formula  space group  system  theory  result
SrAgGa6  P4/mmm  (101) surface, ending in half a plane of Sr over Ga  r2SCAN  outward relaxation of surface Sr atoms relative to the slab center -0.21 Å
BaMnFeF7  P21/c  (011) surface, ending in F over F, half a plane of F and BaFeF  r2SCAN+U  outward relaxation of surface F atoms relative to the slab center -0.18 Å
Sr₄GaCN₅ (001) surface  #14  terminated by 2 Sr over N  r2SCAN  outward relaxation of surface Sr atoms relative to the slab center -0.16 Å
AsS₂ (010) surface  #2  terminated by S over S and As  r2SCAN+rVV10  outward relaxation of surface S atoms relative to the slab center 0.04 Å
Be₂Pr₂GeO₇ (101) surface  #113  terminated by Pr over 2 O  r2SCAN  outward relaxation of surface Pr atoms relative to the slab center -0.17 Å
InNi₂Ho₂ (001) surface  #65  terminated by half a layer of Ho over Ni₂In  r2SCAN  outward relaxation of surface Ho atoms relative to the slab center -0.19 Å
Ni₂Mg₂La (100) surface  #12  terminated by half a layer of La over Mg  r2SCAN  outward relaxation of surface La atoms relative to the slab center -0.37 Å
La₆P₅ (10-1) surface  #12  terminated by La over La₄P₅  r2SCAN+rVV10  outward relaxation of surface La atoms relative to the slab center -0.07 Å
Bi₂Sr₃O (010) surface  #63  terminated by Sr over Bi  r2SCAN+rVV10  outward relaxation of surface Sr atoms relative to the slab center -0.18 Å
SnMgNa₂ (10-10) surface  #194  terminated by half a layer of Mg over Na₂Sn  r2SCAN  outward relaxation of surface Mg atoms relative to the slab center -0.34 Å
Ba4Zr3O10  I4/mmm  (102) surface, ending in ZrO2 over BaO, BaO, ZrO2 and BaO  r2SCAN  outward relaxation of surface Zr atoms relative to the slab center -0.15 Å
thallium pentaphosphide (010) surface  #26  terminated by Tl over P  r2SCAN  outward relaxation of surface Tl atoms relative to the slab center -0.10 Å
Sr2SnGe  P21/m  (10-1) surface, ending in 2 Sr over SnGe  r2SCAN  outward relaxation of surface Sr atoms relative to the slab center -0.07 Å
Nb₂Sr₄O₉ (10-10) surface  #176  terminated by 2 Sr (out of Sr₂Nb₂) over 2 O, O, O, 2 Nb (out of Sr₂Nb₂) and 2 O  r2SCAN  outward relaxation of surface Sr atoms relative to the slab center -0.18 Å
niobium monoarsenide (0001) surface  #187  terminated by half a layer of As over Nb  r2SCAN  outward relaxation of surface As atoms relative to the slab center -0.11 Å
kagome Sn₂Fe₃ (10-11) surface  #166  terminated by Sn over Fe  r2SCAN  outward relaxation of surface Sn atoms relative to the slab center 0.25 Å
GaY₃S (001) surface  #63  terminated by half a layer of YGa over Y  r2SCAN+rVV10  outward relaxation of surface Y atoms relative to the slab center -0.07 Å; outward relaxation of surface Ga atoms relative to the slab center -0.52 Å
BiNd₂N (100) surface  #129  terminated by BiNd2N over BiNd2N  r2SCAN+rVV10  outward relaxation of surface Bi atoms relative to the slab center 0.05 Å; outward relaxation of surface N atoms relative to the slab center -0.11 Å
K2Te  Fm-3m  (110) surface, ending in K2Te over K2Te  r2SCAN+rVV10  outward relaxation of surface Te atoms relative to the slab center -0.11 Å; outward relaxation of surface K atoms relative to the slab center -0.04 Å
sodium magnesium trifluoride (100) surface  #62  terminated by 2 F over Na  r2SCAN  outward relaxation of surface F atoms relative to the slab center -0.19 Å
Ag₂SrGe₂ (101) surface  #139  terminated by half a layer of Sr over Ag  r2SCAN  outward relaxation of surface Sr atoms relative to the slab center -0.31 Å
YNiGaGe2  Cmmm  (131) surface, ending in NiGaGe2 over 2 Y  r2SCAN  outward relaxation of surface Ni atoms relative to the slab center -0.35 Å; outward relaxation of surface Ga atoms relative to the slab center -0.26 Å
gadolinium scandium oxide (11-20) surface  #194  terminated by GdScO₃ over GdScO₃  r2SCAN  outward relaxation of surface Gd atoms relative to the slab center -0.15 Å; outward relaxation of surface Sc atoms relative to the slab center -0.16 Å
barium calcium niobate (0001) surface  #164  terminated by half a layer of Ca over Ba  r2SCAN  outward relaxation of surface Ca atoms relative to the slab center -0.17 Å